First-principles data

| formula | symmetry | system | method | remark | result |
|---|---|---|---|---|---|
| 2L MoSe₂ (3R, AbA/BcB) | - | biaxial strain ε = +1%, site order: bottom to top, uppercase = anion | rev-vdW-DF2 | not checked against measurements; sensitive to the choice of valence shells | van der Waals gap (distance between facing atomic planes) 3.133 Å |
| the reaction 11/2 [Al(N(CH3)2)3]2(g) + 2 TaF5(g) → Ta2Al(s) + 10 Al(N(CH3)2)2F(g) + 13 CH3NCH2(g) + 13/2 H2(g) | - | - | optB88-vdW//rev-vdW-DF2 | this method missed its lab check, putting depositions too far uphill | electronic energy of reaction 26.96 eV; free energy change of the reaction at 200 °C, 1 bar of each gas 6.48 eV; free energy change of the reaction at 300 °C, 1 bar of each gas 2.77 eV; free energy change of the reaction at 400 °C, 1 bar of each gas -0.94 eV |
| α-quartz silicon dioxide | P3₂21, No. 154 | boron incorporated on the silicon sublattice (B_Si), charge-state-specific ground-state geometry | r²SCAN | the supercell may bias an open shell's anisotropy; not checked against measurements | P_min (q = 0), lowest principal value of the elastic dipole tensor Pij (P > 0 for expansion) -3.3 eV; second-largest principal component of the elastic dipole tensor for charge state 0 (positive if the defect expands the lattice) -2.7 eV; largest eigenvalue of the defect force-dipole tensor at charge 0 (positive when the defect expands the lattice) 2.0 eV |
| [Al(H₂O)₆]³⁺(aq) + NH₂OH(aq) ⇌ [Al(NH₂OH)(H₂O)₅]³⁺(aq) + H₂O | - | ligand, in any protonation state: hydroxylamine | DLPNO-CCSD(T)/CBS//B3LYP-D4 plus ωB97M-V/SMD solvation with no outer waters | the same calculation in ωB97M-V/SMD missed its lab check; the method's mean absolute error on like measurements is 9.5 log units | base-10 logarithm of the binding constant K at 25 °C 4.8 |
| gaseous GeF(NH2) | - | name: amidofluorogermanium | ωB97M-V//ωB97X-D3(BJ) | not checked against measurements | vertical ionization energy 10.40 eV; adiabatic ionisation energy 9.62 eV; EA (adiabatic) 0.09 eV; vertical detachment energy of the anion 0.78 eV |
| the reaction 1/2 [Cu(iPr-amd)]2(g) + 7/2 [Al(CH3)2Cl]2(g) + 7/2 H2(g) → CuAl2(s) + Al(iPr-amd)(CH3)2(g) + 4 Al(CH3)3(g) + 7 HCl(g) | - | iPr-amd: N,N'-diisopropylacetamidinate | optB88-vdW//rev-vdW-DF2 | this method missed its lab check, putting depositions too far uphill | electronic energy of reaction 11.07 eV; free energy change of the reaction at 200 °C, 1 bar of each gas 7.16 eV; free energy change of the reaction at 300 °C, 1 bar of each gas 6.39 eV; free energy change of the reaction at 400 °C, 1 bar of each gas 5.63 eV |
| amorphous Si4O5N2 | - | reaction Si-N + H2O → Si-OH + H-N of one molecule with one Si-N bond, at one 1.84 Å bond picked for a low transition state and for a low product, with the attacked Si bonded to 3 O and 1 N, and the leaving N to 3 Si at angles of 110° and 142° to the bond | rev-vdW-DF2 on r2SCAN+rVV10 geometries | the same calculation in r2SCAN+rVV10 missed its lab check on reaction energies; a learned potential made the glass | E(product) − E(empty glass) − E(free molecule) -2.07 eV |
| amorphous In-Ga-Zn oxide (In:Ga:Zn = 2:1:2) | - | O atom (bonded to 1 In, 1 Ga and 2 Zn; to 1 In, 1 Ga and 1 Zn without the defect; 2.96 Å from the defect) at interstitial H (charge -1; as H on metal; nearest metals Zn at 1.5 Å, Zn at 1.9 Å, Zn at 2.3 Å, In at 2.7 Å and Zn at 3.3 Å) | HSE06 on r2SCAN geometries | such values missed their lab check; a learned potential made the glass; usually not the lowest form at this charge; includes a lasting rearrangement of the glass | NQCC C_Q for ¹⁷O 2.81 MHz |
| Ru_i in amorphous GeSe₂ | - | energetically preferred site of each cell, arithmetic mean over cells | r²SCAN | not checked against measurements; a learned potential made the glass; the guest binds to a flaw of the glass in some cells; an electronic state is unsure | (+/0) level relative to the valence band maximum 0.25 eV; (0/−) level relative to the valence band maximum 0.96 eV |
| wurtzite ZnO with Na on 4.17% of the cation sites and Al on 4.17% of the cation sites | - | stress-free, one quasi-random Zn44Na2Al2O48 cell | LDA | not checked against measurements | static relative permittivity εr normal to c at constant strain 9.00; c-axis static dielectric constant, strain-clamped 9.80 |
| amorphous InGaZnO_x (In/Ga/Zn molar ratio 1/1/2) | - | O atom (bonded to 1 In and 3 Zn at 1.90 to 2.24 Å), pristine structure from quench run 4 | LAK on r2SCAN geometries | such values missed their lab check; a learned potential made the glass | NQCC C_Q for ¹⁷O 2.99 MHz |
| gaseous Co(OH)⁺ | - | quartet, cation of: hydroxocobalt | ωB97X-D3(BJ) | - | harmonic wavenumber of normal mode 1 of 3 in order of increasing frequency 645 cm⁻¹; harmonic wavenumber of normal mode 2 of 3 in order of increasing frequency 785 cm⁻¹; harmonic wavenumber of normal mode 3 of 3 in order of increasing frequency 3816 cm⁻¹ |
| Si₀.₅Ge₀.₅(100)-(2×1):Cl (one Cl per dimer atom) | - | etch step (*Ge)2(*GeCl)SiCl → the surface without it + SiCl2(g) (SiCl2 leaving, with its neighbour's Cl), at the Si that starts bonded to Cl at 2.04, Ge at 2.38, Ge at 2.39 and Ge at 2.46 Å, whose 2.39 Å bond breaks, whose 2.38 Å bond breaks, whose 2.46 Å bond breaks, 1.22 nm² cell | RPBE//r2SCAN+rVV10 | r2SCAN+rVV10 missed its lab check on barriers; for the first to leave a perfect terrace; one random arrangement of the alloy | energy barrier 3.33 eV; ΔE‡_rev (adsorbed products → TS) 0.66 eV; overall Ea (max. rise from any state to a later one, incl. desorption) 3.33 eV |
| fcc Cu(111) under a thin melt-quenched SiC layer | - | layer of 43 atoms per nm², mean of 2 samples, 89 Å² surface cell | PBEsol + Boltzmann transport | the same calculation in r2SCAN missed its lab check; a learned potential made the layer | drift-momentum loss fraction 1 − p on electron scattering (specular = 0) 1.057; thickness-normalised excess resistivity Δρ·d for one surface of a thick film 12.21 μΩ cm nm |
| Hf₀.₅Zr₀.₅O₂:Ce (Pca2₁, Ce on 6.25% of cation sites) | - | (111) film, 0% biaxial strain, Hf₁₅Zr₁₅Ce₂O₆₄ SQS cell, single domain, axis 1 = long axis, axis 3 ∥ P (fluorite reference) | LDA | not checked against measurements | elastic constant C44 88 GPa; elastic constant C55 91 GPa; elastic constant C66 129 GPa |
| interstitial H in amorphous In-Zn-O with an In/Zn atomic ratio of 1/1 | - | mean across samples | r2SCAN + transition-state theory | a learned potential made the glass; the activation energy is too high, to judge by measurements | log10 defect diffusivity (cm²/s), 100 °C, EF at conduction band minimum, trapping at q = -1 -17.3; log10 defect diffusivity (cm²/s), 200 °C, EF at conduction band minimum, trapping at q = -1 -14.0; log10 defect diffusivity (cm²/s), 300 °C, EF at conduction band minimum, trapping at q = -1 -11.9; log10 defect diffusivity (cm²/s), 400 °C, EF at conduction band minimum, trapping at q = -1 -10.4 |
| monoclinic hafnium dioxide | - | fluorine-carbon pair (Fᵢ–C_O), charge 0, spin 1/2, on the O site with 3 Hf at a mean 2.08 Å, about C1 symmetry, nucleus: O with 1 C at 1.44 Å and 3 Hf at 2.11 to 2.21 Å, 1.44 Å from the atom with the most spin | r2SCAN on HSE06 geometries | a lower, rearranged state exists | e²qQ/h for ¹⁷O -6.46 MHz; ∫(ρ↑ − ρ↓) dV over the atom's Voronoi cell 0.106 electrons |
| amorphous In-Ga-Zn oxide (In:Ga:Zn = 3:1:2) | - | O atom (bonded to 1 In, 1 Ga and 2 Zn; 3.58 Å from the defect) at interstitial H (charge +1; as a hydroxyl; nearest metals Zn at 2.3 Å, Zn at 2.5 Å, Zn at 2.5 Å, In at 2.6 Å and In at 2.7 Å) | r²SCAN | not checked against measurements; a learned potential made the glass; without the cell's charged background, about 0.2 eV higher per unit of positive charge; with the core hole its sign may differ | O 1s binding energy shift without final-state effects, relative to the O average in the defect-free film 0.39 eV; ΔEB(O 1s, initial state) with respect to the same site in the defect-free cell 0.02 eV |
| protolytic elimination of HF from WF₆ + HCl to form WClF₅ in the gas phase | - | - | ωB97X-D3(BJ) | - | entropy of reaction at 298 K and 1 bar 12.3 J/(mol K); reaction zero-point energy change ΔE_ZPE 3.7 kJ mol⁻¹ |
| CH₃CCHC(CH₂)O/ScSi(010) (Sc/Si-terminated, axis convention c < a < b) | - | - | optB88-vdW//rev-vdW-DF2 | the same calculation in rev-vdW-DF2 missed its lab check | reaction energy to form it from the gases CH₄, H₂O and H₂ 3.42 eV |
| gas-phase dissociation GeCl4(NHMe2) → GeCl3(NHMe2) + Cl | - | - | B2GP-PLYP-D3(BJ)//ωB97X-D3(BJ) | not checked against measurements | BDE at 0 K 3.25 eV |
| ring-opening step C6(ring, ad) → C6(chain, ad) at the Rh(211) surface | - | chain-C6: a chain of bare carbon atoms, ring-C6: a ring of bare carbon atoms | rev-vdW-DF2 | not checked against measurements | reaction energy with each species adsorbed separately -1.40 eV |
| B2 MgAu | Pm-3m | - | r²SCAN | not checked against measurements | Mg s-state weight in the summed PDOS at EF 21 %; Mg-p fraction of the projected DOS at the Fermi energy 21 %; Au s-state weight in the summed PDOS at EF 19 %; Au-p fraction of the projected DOS at the Fermi energy 29 %; Au d-state weight in the summed PDOS at EF 10 % |
| V_O–H complex near the a-Al₂O₃/a-InGaZnO₄ interface | - | d_int = 2.5 Å (in a-InGaZnO₄, from interface #2) | HSE06 | one site in one model; a nearby site is lower; a lower state of another sort isn't counted; a lower structure may be missing; the passivant doesn't stay bonded at the defect; binding against interstitial H probably comes from the glass's unlike sites, not an attraction; includes a wider rearrangement of the stack; its depth differs with its charge; not checked against measurements | H dissociation energy to interstitial H 4.7 Å into a-InGaZnO₄, EF at mid-gap of a-InGaZnO₄ 0.56 eV |